First-principles data

compound, space group, case, functional, mean distance to the nearest neighbour [Å], distance between the film's outermost nuclei [Å], shortest distance between two atoms [Å]
MoW2Nb2Ta, Cmmm, "(0 1 0) surface, thickness t = 11.4 Å", DFT-r2SCAN, 2.739, 9.246, 2.673
Ir3Sn4, R-3m, "(10-11) surface, 3.6 Å film", DFT-r2SCAN, 2.628, 2.038, 2.615